First-principles data

## InGaZnO4 (amorphous), O atom (bonded to 2 In and 1 Ga at 1.82 to 2.20 Å), defect-free, melt-quenched sample 2
r2SCAN with semicore states results
remark: such values missed their lab check; a learned potential made the glass
¹⁷O quadrupole coupling C_Q (eQV_zz/h): 4.58 MHz